Calculated properties

- ZrS2, 2D sheet, +1.5% uniaxial strain along the shortest lattice vector: LDA ionization potential (IP) 6.55 eV
- Mo2SSe3, 2D sheet, +0.8% uniaxial strain along the shortest lattice vector: LDA (remark: doubtful) ionization potential (IP) 5.38 eV
- GeSSe, 2D sheet: PBEsol (remark: doubtful) ionization potential (IP) 5.92 eV
- HfSnS4, 2D sheet: HSE06 ionization potential (IP) 7.18 eV
- GeSb2Te4, 2D sheet: HSE06@PBE ionization potential (IP) 4.85 eV
- InS, 2D sheet: PBEsol+D3 ionization potential (IP) 6.45 eV
- SnPbSSe, 2D sheet: PBE (remark: doubtful) ionization potential (IP) 3.78 eV
- MoSe2, 2D sheet: HSE06 ionization potential (IP) 5.75 eV
- W2Se3S, 2D sheet: PBEsol (remark: doubtful) ionization potential (IP) 5.11 eV
- Sb3InSe2Te4, 2D sheet, +0.75% in-plane uniaxial strain perpendicular to the shortest lattice vector: LDA (remark: doubtful) ionization potential (IP) 5.23 eV
- HfSSe, 2D sheet: r²SCAN (remark: doubtful) ionization potential (IP) 6.20 eV
- SnI2, sheet: PBE ionization potential (IP) 6.00 eV
- SnSiS2Se2, 2D sheet: PBEsol (remark: doubtful) ionization potential (IP) 5.67 eV
- V2S3Se, 2D sheet, +4% in-plane biaxial strain: r2SCAN+rVV10 (remark: doubtful) ionization potential (IP) 6.02 eV
- Ga6TeSe2S3, sheet, -1.6% uniaxial strain along a shortest lattice vector: HSE06@PBE (remark: doubtful) ionization potential (IP) 6.38 eV
- GeBiSbTe4, 2D sheet: PBE (remark: doubtful) ionization potential (IP) 5.21 eV